Computed values

single-layer zirconium nitride chloride on a titanium(101̄1) electrode | r2SCAN+rVV10 (remark: the sheet didn't stay whole) | unrelaxed work of separation W_sep: 1.48 J m⁻² | monolayer–substrate separation: 2.20 Å | work function Φ of the contact: 4.22 eV | vacuum level with the sheet relative to that without it: 0.157 eV